Computed values

## BaAg2PbS3 (R-3m)
HSE results
formation enthalpy: -0.88 eV atom⁻¹